Simulation summary

When Ti(0001) grown on WC(10-11), coincidence cell 3 is calculated with r2SCAN+rVV10, the interface separation energy is 5.46 J m⁻², the shortest interatomic distance across the interface is 2.18 Å and the contact potential is 0.503 eV.